DFT results

At the BEEF-vdW level, a two-dimensional (2D) nanosheet of Hf<sub>2</sub>TaTe<sub>6</sub> [C2/m] (2L) shows a mean density of states in a window of roughly ±0.2 eV centred on E<sub>F</sub> of 0.447 states/eV per atom.

At the PBEsol+D3(BJ) level, Mg<sub>3</sub>Ga [Pm-3m] shows a mean density of states in a window of roughly ±0.2 eV centred on E<sub>F</sub> of 0.388 states/eV per atom and a mean Fermi velocity ⟨v<sub>F</sub>⟩ of 10.38 10⁵ m/s.